First-principles data

loss of NH3⁺ from gaseous AlH2(NH3)⁺ to leave neutral AlH2 / ωB97M-V//ωB97X-D3(BJ) (remark: not checked against measurements) / dissociation energy at 0 K 5.67 eV
gas-phase elimination of an atomic hydrogen anion from FeH2(CO)2⁻ to leave FeH(CO)2 / ωB97M-V//ωB97X-D3(BJ) (remark: not checked against measurements; unsure, as CCSD(T) disagrees; spin-contaminated; a ground state's spin is unsure) / dissociation energy at 0 K 3.16 eV
the gas-phase dissociation Ru(PH3)⁺ → Ru + PH3⁺ / ωB97M-V//ωB97X-D3(BJ) (remark: not checked against measurements; an atom's spin-orbit lowering may be too small) / dissociation energy at 0 K 4.85 eV
Mo⁻ + NH2 dissociation channel of gaseous Mo(NH2)⁻ / ωB97M-V//ωB97X-D3(BJ) (remark: not checked against measurements) / dissociation energy at 0 K 2.75 eV
gas-phase dissociation AlH2Et⁺ → AlHEt + H⁺ / ωB97M-V//ωB97X-D3(BJ) (remark: not checked against measurements) / dissociation energy at 0 K 8.22 eV
gas-phase dissociation Ir(C5Me5)(CO)2⁺ → Ir(CO)2⁺ + C5Me5 / ωB97M-V//ωB97X-D3(BJ) (remark: not checked against measurements; a ground state's spin is unsure) / dissociation energy at 0 K 5.90 eV
the gas-phase dissociation BHMe⁻ → BMe + H⁻ / ωB97M-V//ωB97X-D3(BJ) (remark: not checked against measurements) / dissociation energy at 0 K 2.33 eV
gas-phase dissociation AlMe(vinyl)⁺ → Al(vinyl) + CH3⁺ / ωB97M-V//ωB97X-D3(BJ) (remark: not checked against measurements) / dissociation energy at 0 K 5.43 eV